Crystal  Space group  Case  Functional  Remark  Shortest interatomic distance d(Sn–Sn) at the highest stress for pairs that were neighbours before straining [Å]  Longest Sn–Sn bond length at peak stress (bonds as defined in the unstrained crystal) [Å]
Sn  I4_1/amd, #141  white-tin-type structure, in tension along [001], other stresses relaxed  r²SCAN  past the first instability in r2SCAN  2.99  3.67